Task: estimate the r²SCAN result for Sc2WO6 [P-31m].
Answer: high-frequency dielectric constant ε∞ 5.67, lowest optical phonon frequency at Γ 85 cm-1 and maximum phonon frequency ω_max at Γ (with NAC) 846 cm-1

Q: What does r²SCAN give for Be2TiO4 [I-42d]?
A: The high-frequency dielectric constant ε∞ is 4.18, the lowest optical phonon frequency at Γ is -185 cm-1 and the maximum phonon frequency ω_max at Γ (with NAC) is 982 cm-1.

Q: What does r²SCAN give for CdAlSiAs3 [C2221]?
A: The high-frequency dielectric constant ε∞ is 10.25.

Task: estimate the r²SCAN result for Cs4MoRe2O12 [I-42d].
Answer: high-frequency dielectric constant ε∞ 2.44 and lowest optical phonon frequency at Γ -14 cm-1